{"formula": "baddeleyite-type HfO2", "case": "Te replacing O, 4-fold Hf-coordinated O site, mean distance 2.20 Å, total magnetic moment 1 μB for q = +5 and 0 μB for q = +4, metastable configuration for q = +5", "xc": "DD-r²SCAN + one-dimensional multiphonon theory with HSE06 coupling", "remark": "it has rearranged away from the named sites; one charge is never the lowest (negative U); an unsure charge correction; the host also self-traps holes; the repulsion is overstated; such values missed their lab check badly, and real capture can be far faster", "hole trapping cross-section at 300 K, direct multiphonon mechanism, trap charge +4 before capture [cm²]": 2.7e-24}